Simulation summary

formula	functional	remark	result
single adsorbed molybdenum atom on (0001)-oriented titanium strained 1.5% in biaxial tension	GGA-PBEsol	functionals disagree on its spin	minimum adatom–Ti distance in the ground-state adsorption geometry 2.35 Å; adsorption height at the most stable site, measured from the clean surface's topmost atom 1.50 Å; magnitude of the adatom's Hirshfeld magnetic moment (spin only) at the lowest-energy site 0.01 μ_B
a single Ir adatom on bare TiN(111), ending in Ti	rev-vdW-DF2	the program warned about an electronic state	minimum adatom–Ti distance in the ground-state adsorption geometry 2.43 Å; adsorption height at the most stable site, measured from the clean surface's topmost atom 1.82 Å; q_Bader at the most stable adsorption site -1.21 e; magnitude of the adatom's Hirshfeld magnetic moment (spin only) at the lowest-energy site 0.04 μ_B